Computed values

Compound & Space group & Case & Functional & Remark & Result \\
\hline
Ca5Ir3O12 & P-62m & - & TM & - & density of states within about 0.4 eV of the Fermi level 0.532 states/eV per atom \\
Mo3Ru2Ni & P-6m2 & (11-20)-oriented surface, 4.1 Å film & LDA & doubtful & density of states within about 0.2 eV of the Fermi level 1.204 states/eV per atom \\
CaPd2Zn2 & I4/mmm & (100)-oriented surface, 8.2 Å film & PBEsol & - & calculated band gap 0.0 eV \\
Mg2Ir5B2Ge & P4/mbm & Ga substituting for Ge (Ga_Ge), 1 in 4 & r2SCAN & - & density of states within about 0.4 eV of the Fermi level 0.159 states/eV per atom \\
NbMo4 & Fmmm & - & r2SCAN & - & lattice constant a 3.177 Å; lattice constant b 4.508 Å; lattice constant c 22.42 Å; density 9.861 g/cm³; mean distance to the nearest neighbour 2.719 Å; shortest distance between two atoms 2.709 Å \\
WAl & P4/nmm & (101)-oriented surface, 11.3 Å film & r2SCAN+SOC & - & surface energy 3.0 J/m² \\
KAsF6 & C2/m & (010)-oriented surface, 11.5 Å film & HISS & - & calculated smallest direct gap 9.681 eV \\
CuHfNS & R-3m & (11-20)-oriented surface, 7.2 Å film & r2SCAN & - & electron affinity 4.2 eV \\
RuPdGa2 & P4/mmm & (110)-oriented surface, 10.8 Å film & HSEsol & doubtful: it includes the strain energy of another functional's geometry & surface energy 1.8 J/m² \\
Mg4La2PtPd & Amm2 & - & TM & doubtful: it includes the strain energy of another functional's geometry & energy of formation -0.5 eV per atom \\
Sr2HfPbO6 & P21/c & (010)-oriented surface, 11.8 Å film & HISS & - & calculated band gap 4.0 eV \\
Na2ZrF6 & P-31m & neutral Zr interstitial, 27-atom cell & LDA & - & net spin moment of the cell 2 μB; largest spin moment on one atom 0.665 μB \\
ErVO4 & I41/a & (001) surface, 5.5 Å film & HISS & - & calculated band gap 5.5 eV \\
Ti2Ge & P31m & Al substituting for Ge (site 1 of 2), 1 in 9 & r2SCAN & - & density of states within about 0.4 eV of the Fermi level 0.698 states/eV per atom \\
Rb2CuVS4 & Fddd & (010)-oriented surface, 16.6 Å film & HSE06 & - & electron affinity 3.3 eV \\
LaCr4Se8 & R-3m & - & r2SCAN & - & density of states within about 0.4 eV of the Fermi level 0.299 states/eV per atom; spin polarisation near the Fermi level 78.01 %; largest spin moment on one atom 3.071 μB \\
GaO & Imm2 & (110)-oriented surface, 11.5 Å film & r2SCAN+rVV10 & - & calculated band gap 0.0 eV \\
InAuNiSn & C2/m & (010) surface, 10.3 Å film & r2SCAN & - & mean distance to the nearest neighbour 2.590 Å; distance between the film's outermost nuclei 8.410 Å; shortest distance between two atoms 2.536 Å \\
scheelite-type SrMoO4 & - & Co substituting for Mo (Co_Mo), 25% Co & r2SCAN & - & net spin moment of the cell 3 μB; largest spin moment on one atom 1.656 μB \\
D019 MoIr3 & - & Cu substituting for Ir (Cu_Ir), 1 in 18 & HSE06 & - & density of states within about 0.4 eV of the Fermi level 0.486 states/eV per atom \\
beta-MoSi2 & - & Au substituting for Si (Au_Si), 1 in 18 & r2SCAN & - & lattice constant a 4.651 Å; lattice constant c 6.534 Å; mean distance from the doped site to its 10 nearest neighbours 2.669 Å; change in volume per atom 2.212 % \\
Ba2PI & R-3m & neutral P antisite on the I site (P_I), 28-atom cell & HSE12 & - & calculated widest gap near the Fermi level 1.514 eV; net spin moment of the cell 2 μB; largest spin moment on one atom 0.560 μB \\
Gd2OS2 & P21/c & (110)-oriented surface, 10.6 Å film & HSE06 & - & calculated band gap 2.9 eV \\
TiMo2 & P-3m1 & - & HSE06 & - & density of states within about 0.2 eV of the Fermi level 0.786 states/eV per atom; mean Fermi velocity 4.879 10⁵ m/s \\
SrNiGe3 & I4mm & (100) surface, 4.3 Å film & PBEsol & - & calculated band gap 0.0 eV \\
Ta5Si3N & P63/mcm & neutral Si vacancy (V_Si), 36-atom cell & HSE06 & - & density of states within about 0.4 eV of the Fermi level 0.328 states/eV per atom \\
MnFe2Al & Fm-3m & vanadium substituting for Mn, 1 in 8 & r2SCAN & not the ground state; doubtful & density of states within about 0.4 eV of the Fermi level 0.949 states/eV per atom; spin polarisation near the Fermi level -47.16 %; net spin moment of the cell 56.27 μB; largest spin moment on one atom 2.795 μB \\
TiTcCoSn & F-43m & (110) surface, 8.7 Å film & r2SCAN & - & density of states within about 0.2 eV of the Fermi level 0.627 states/eV per atom \\
TiRhAs & P-62m & (10-10)-oriented surface, 5.6 Å film & PBEsol+DMFT & - & largest lasting moment of a d shell in the paramagnet 0.369 μB; largest instantaneous moment of a d shell 1.623 μB; mass enhancement of the quasiparticles 1.280 \\
Cu3Sn & P63/mmc & Y substituting for Sn (Y_Sn), 1 in 6 & mBEEF & - & density of states within about 0.4 eV of the Fermi level 0.285 states/eV per atom \\
Hf5Si3 & P63/mcm & W substituting for Si (W_Si), 1 in 12 & optB88-vdW & doubtful: it includes the strain energy of another functional's geometry & substitution energy 2.8 eV \\
rhombohedral Ba2BiTaO6 & - & Zr substituting for Ta (Zr_Ta), 1 in 4 & r2SCAN & - & lattice constant a 6.097 Å; lattice constant c 14.75 Å; mean distance from the doped site to its 6 nearest neighbours 2.092 Å; change in volume per atom 0.145 % \\